Simulation summary

Calculations on the reaction O-H* + O-WF5* → (O)2WF4* + HF (later ligand exchange; following O-H* + WF6 → O-WF5* + HF; the grafted W is bonded to one O of the surface) on amorphous SiO$_2$ with a surface OH concentration of 4.1 per nm² (cell cross-section 1.45 nm² parallel to the surface) with transition-state theory on RPBE//r²SCAN+rVV10 (remark: r2SCAN+rVV10 missed its lab check on barriers; one patch of a glass that a learned potential made) yield a log10(k/s⁻¹) at 100 °C of -8.3, a log10(k/s⁻¹) at 200 °C of -4.3, a log10(k/s⁻¹) at 300 °C of -1.7 and a log10(k/s⁻¹) at 400 °C of 0.1.
Calculations on the reaction H2O(g) → OH* + H* (dissociative adsorption) at the two atoms of one dimer (bare Ge and bare Ge) on otherwise H-covered Si(001)-2×1 (2.36 nm² cell) with transition-state theory on rev-vdW-DF2//r²SCAN+rVV10 (remark: r2SCAN+rVV10 missed its lab check on barriers) yield a log₁₀ of the first-order rate constant for reaction from the adsorbed state, in s⁻¹, at 800 °C of 9.3 and a log₁₀ of the first-order rate constant for reaction from the adsorbed state, in s⁻¹, at 1000 °C of 9.7.